First-principles data

formula; symmetry; case; functional; remark; result
rhombohedral Ag₃LiNaKP₂; No. 160; -; r2SCAN meta-GGA; -; formation energy -0.36 eV per atom
tetragonal CoFe₂Cr; No. 119; with the lattice vectors of CrFe₂Rh; DFT (PBEsol); doubtful; "density of states within about 0.2 eV of the Fermi level 1.082 states/eV per atom; mean Fermi velocity 2.538 10⁵ m/s; spin polarisation near the Fermi level -59.76 %; largest spin moment on one atom 2.287 μB"
Sc2GeO2; I4/mmm; -; BEEF-vdW; -; volume 16.4 Å³ per atom
BaIrCu2; R-3m; -; DFT (PBEsol); -; volume 21.0 Å³ per atom